orthorhombic arsenic(II) sulfide (P2$_1$2$_1$2$_1$), neutral interstitial As, 32-atom supercell, As-rich conditions | r²SCAN+D3(BJ) (remark: doubtful: it includes the strain energy of another functional's geometry) | formation energy 0.88 eV
tetragonal ZrY$_2$P$_3$ (I4/mmm), neutral interstitial P, supercell size: 30 atoms, reference: pure elements | r2SCAN | formation energy 1.76 eV